Calculated properties

Within hybrid DFT (HSE06), Ge on Al's site next to Y on Al's site in wurtzite AlN (P63mc) (charge 0, spin 1/2, about C1 symmetry, nucleus: Al with 4 N at 1.87 to 1.90 Å, 3.17 Å from the atom with the most spin) (remark: this charge is never the stable one; the isotropic part lacks core polarization) is found to have a smallest-magnitude principal component of A(²⁷Al) of 18.7 MHz, a ²⁷Al principal hyperfine constant A_ii (middle in magnitude) of 19.1 MHz and a largest-magnitude principal value of the ²⁷Al hyperfine tensor of 23.8 MHz.